Calculations on gaseous Co(OH)2 (name: dihydroxocobalt) with ωB97M-V without VV10//ωB97X-D3(BJ) yield an electric dipole moment of 0.01 D. Calculations on gaseous In(C14H26N3)(Me)2 (C14H26N3 has SMILES CC(C)(C)NCc1ccc(CNC(C)(C)C)[n-]1) (from the crystal with space group P-1, 2 formula units per primitive cell, hypothetical packing copied from the Al analogue) with rev-vdW-DF2 yield an electric dipole moment of 2.57 D, an average In-N bond distance of 2.401 Å and an average In-C bond distance of 2.177 Å. Calculations on a pair of neutral In and Te atoms in vacuum (lowest electronic state found, positive if the Te end is positive) with scalar-relativistic r²SCAN yield a dipole moment at R = 1.4 Å of 0.15 D, a dipole moment at R = 1.5 Å of -0.11 D, a dipole moment at R = 1.6 Å of -0.38 D, a dipole moment at R = 1.8 Å of -0.94 D, a dipole moment at R = 2 Å of -1.54 D and a dipole moment at R = 2.2 Å of -2.17 D. Calculations on gaseous TaF5(SMe2) with PBE0-D3(BJ) yield an electric dipole moment of 4.97 D, a highest occupied molecular orbital (HOMO) energy of -8.36 eV, a theoretical HOMO–LUMO gap of 6.67 eV, a ZPE of 233.8 kJ/mol, a standard absolute molar entropy, 298 K of 477 J/(mol K) and a strongest infrared absorption peak, harmonic wavenumber of 640 1/cm. With rev-vdW-DF2, we obtain for gaseous NbBr5, the monomer of Nb2Br10 (from the crystal with space group P-1, 1 formula unit per primitive cell) an electric dipole moment of 0.00 D and a lowest normal-mode frequency (harmonic) of 33 1/cm. With PBE0-D3(BJ), we obtain for gaseous MoHBr5 an electric dipole moment of 0.87 D, a highest occupied molecular orbital (HOMO) energy of -7.51 eV, a theoretical HOMO–LUMO gap of 2.50 eV, a ZPE of 31.1 kJ/mol, a standard absolute molar entropy, 298 K of 462 J/(mol K) and a strongest infrared absorption peak, harmonic wavenumber of 590 1/cm. With ωB97M-V without VV10//ωB97X-D3(BJ), we obtain for gaseous PdS (name: palladium monosulfide) an electric dipole moment of 3.00 D. With ωB97M-V without VV10//ωB97X-D3(BJ), we obtain for gaseous Zr(OiPr)3 (name: triisopropoxozirconium) an electric dipole moment of 0.18 D.